Computed values

r²SCAN+U gives CoFeCrO4 (P4122) an effective density of valence states at 300 K of 2.2e+20 per cm³, a distance to the next valence band of its spin of 0.01 eV and a distance to the valence top of the other spin of 0.21 eV.
r²SCAN+rVV10 gives monoclinic BaCaGeSe$_4$ (No. 11) a gap slope with pressure of -30.8 meV/GPa, a calculated gap slope with log volume of 1.07 eV, a calculated least direct gap slope with log volume of 0.13 eV and a hydrostatic bulk modulus of 34.9 GPa.
r²SCAN+rVV10 predicts that monoclinic CaH$_4$I$_2$O$_{10}$·4H$_2$O (No. 15) has a formation energy of -1.00 eV per atom.
r2SCAN meta-GGA predicts that orthorhombic ScVB$_3$ (No. 63) has a mean Bader basin volume (Sc) of 8.7 Å³, a mean Bader basin volume (V) of 9.8 Å³ and a mean Bader basin volume (B) of 9.8 Å³.